Computed values

## In$_{2}$PSb (R3m)
PET-OMAD-S (machine-learned potential) results
bulk modulus: 50 GPa

## diniobium pentoxide (Pmmn), (010)-oriented surface, slab thickness = 19.5 Å
DFT-PBEsol results
electron affinity: 4.71 eV
observed: Nb2O5 (phase not stated): electron affinity 4.25 eV (from conduction band minimum versus vacuum)

## Fe2Co (Fmmm), (010) surface, 6.0 Å film
DFT-PBEsol results
density of states within about 0.2 eV of the Fermi level: 0.881 states/eV per atom
spin polarisation near the Fermi level: -52.59 %
largest spin moment on one atom: 2.653 μB

## Al$_{2}$Ga$_{4}$N$_{5}$P (P3m1), neutral vacancy on the N sublattice (site 3 of 5), 36-atom cell, chemical potentials of the pure elements
DFT-PBE results
remark: doubtful: it includes the strain energy of another functional's geometry
formation energy: 2.86 eV

## SbGaSe$_{2}$Te (Cm)
DFT (LDA) results
density of states within about 0.2 eV of the Fermi level: 0.137 states/eV per atom

## Si$_{2}$CSn (I-42d)
DFT-PBEsol results
elastic constant C44: 94.33 GPa
highest zone-centre vibration of the computed cell: 673.8 cm⁻¹
Poisson's ratio (Hill average): 0.249
longitudinal speed of sound in a polycrystal: 6.660 km/s
transverse speed of sound in a polycrystal: 3.847 km/s
elastic Debye temperature: 497.6 K

## Ba$_{2}$Sb (I4/mmm), (100)-oriented surface, slab thickness = 7.9 Å
DFT-PBE results
mean distance to the nearest neighbour: 3.560 Å
distance between the film's outermost nuclei: 6.750 Å
shortest distance between two atoms: 3.375 Å

## InSc$_{2}$Y$_{2}$N$_{5}$ (C2/m), (100)-oriented surface, slab thickness = 19.1 Å
DFT-PBEsol results
mean distance to the nearest neighbour: 2.190 Å
distance between the film's outermost nuclei: 17.72 Å
shortest distance between two atoms: 2.007 Å

## ZrHfC$_{2}$ (P4/nmm), (100)-oriented surface, slab thickness = 6.6 Å
PET-OMAD-S (machine-learned potential) results
surface energy: 3.43 J/m²

## Zn$_{2}$Cd$_{2}$S$_{3}$Se (Pm)
DFT-PBEsol results
remark: doubtful
static dielectric constant: 10.0

## AgCsF$_{3}$ (I4/mcm), (100)-oriented surface, slab thickness = 9.5 Å
DFT-PBEsol results
surface energy: 0.28 J/m²

## yttrium orthotantalate (P2$_{1}$/c), (010)-oriented surface, slab thickness = 7.4 Å
DFT-PBEsol results
electron affinity: 3.93 eV

## Al$_{2}$GaInO$_{6}$ (Cm)
MACE-MPA-0+D3(BJ) (machine-learned potential) results
formation energy: -2.53 eV per atom

## In$_{2}$Sc$_{3}$N$_{5}$ (C2/m), (100)-oriented surface, slab thickness = 4.6 Å
DFT-r2SCAN results
surface energy: 2.57 J/m²

## SnBeP$_{2}$, (110) thin film, thickness t ≈ 10 Å (ordered-cell indices), Sb substitution at the outermost P sites
DFT-PBEsol results
ionization energy: 4.64 eV

## SnGeSi$_{4}$ (Imm2), neutral Sn on the Ge site, 30-atom cell, chemical potentials of the pure elements
DFT-r2SCAN results
remark: doubtful: it includes the strain energy of another functional's geometry
formation energy: 0.23 eV

## GeSi$_{4}$C$_{5}$ (I-4m2), Ga at the Ge position, 1 of 5 replaced
DFT-PBE results
remark: doubtful
net spin moment of the cell: 0.418 μB
largest spin moment on one atom: 0.016 μB

## cinnabar HgTe (P3121), (10-10) surface, 14.9 Å film
DFT-PBE results
electron affinity: 4.30 eV
observed: HgTe (F-43m): electron affinity 5.5 eV

## Al3GaAs4 (P-43m)
DFT-PBE results
formation energy: -0.45 eV per atom

## B2 VMn, (110)-oriented surface, slab thickness = 6.0 Å
DFT-PBE results
remark: doubtful
work function: 4.78 eV

## SnZrTiSiO$_{8}$ (P-1)
rigid-ion Morse (force field) results
remark: doubtful: the cell and its end members may not have kept one structure
energy of mixing from TiSn2SiO8 and TiZr2SiO8 in the C2/m structure: -0.178 meV/atom

## SnSi$_{5}$C$_{6}$ (P3m1), neutral vacancy on the Si sublattice (site 1 of 5), supercell of 36 atoms
PBE0 results
remark: doubtful: the moment doesn't fit the electron count, so bands are partly filled on this k-mesh
calculated widest gap near the Fermi level: 0.376 eV
calculated gap between filled and empty levels: 0.000 eV
net spin moment of the cell: 1.111 μB
largest spin moment on one atom: 0.372 μB

## TiHfGe$_{2}$Si$_{2}$ (C2), (100)-oriented surface, slab thickness = 8.8 Å
DFT-PBE results
work function: 4.11 eV

## GaInP$_{2}$ (P3m1), neutral vacancy on the In sublattice, supercell of 36 atoms
DFT-r2SCAN results
mean outward shift of the defect site's first shell of neighbours: -0.264 Å
largest shift of a host atom: 0.325 Å